Simulation summary

formula	space group	case	method	remark	highest phonon wavenumber at q = 0 (without LO–TO splitting) [cm^-1]
CaPdCu	Imma	-	PET-OMat-S (machine-learned potential)	without LO-TO splitting	221
YGe3	Cmcm	+2.4% biaxial strain in the (010) plane, other dimensions held	MACE-MPA-0 (machine-learned potential)	without LO-TO splitting	185
SrP4	P21/c	-	r²SCAN	without LO-TO splitting	482
As3Ga2In2Sb	P3m1, trigonal	-1.6% uniaxial strain along [1-100]	PET-OMAD-S (machine-learned potential)	without LO-TO splitting	242